{"compound": "BiSbSTe2", "system": "sheet, parallel-stacked bilayer, Te on top of Sb", "method": "PBE+D3(BJ)", "bilayer E_bind per unit area [J/m^2]": 0.352}